DFT results

Cl<sub>6</sub>Fr<sub>2</sub>ScTl (Fm-3m) by HSE06 (remark: without LO-TO splitting) → highest optical phonon frequency at Γ 285 cm-1
Ti2NbAl5 (I4/mmm) by r2SCAN (remark: without LO-TO splitting) → highest optical phonon frequency at Γ 344 cm-1
Ir<sub>3</sub>Si (P4/mmm) by MACE-MPA-0 (machine-learned potential) (remark: without LO-TO splitting) → highest optical phonon frequency at Γ 336 cm-1
ordered In<sub>0.5</sub>Ga<sub>0.25</sub>Al<sub>0.25</sub>As (I-4) by PBEsol (remark: without LO-TO splitting) → highest optical phonon frequency at Γ 348 cm-1
AgAuBaCa (F-43m) by PET-OMat-S (machine-learned potential) (remark: without LO-TO splitting) → highest optical phonon frequency at Γ 137 cm-1
FeGaMn<sub>2</sub> (P4/mmm) by HSE06 (remark: doubtful: it relaxed to a cell whose proportions differ from the given one's by over 8%; without LO-TO splitting) → highest optical phonon frequency at Γ 237 cm-1
As<sub>2</sub>CuGa<sub>3</sub>Se<sub>2</sub> (P-4m2) by PET-OMat-S (machine-learned potential) (remark: without LO-TO splitting) → highest optical phonon frequency at Γ 260 cm-1
GeTa (I4<sub>1</sub>md) by PET-OMat-S (machine-learned potential) (remark: without LO-TO splitting) → highest optical phonon frequency at Γ 246 cm-1